Compound & Symmetry & Method & Remark & Energy of mixing from Ba4N2FBr and Sr4N2FBr in the R-3m structure [meV/atom] \\
\hline
Ba2Sr2N2FBr & P2/m, #10 & GGA-PBEsol & doubtful: the cell and its end members may not have kept one structure & 26.22 \\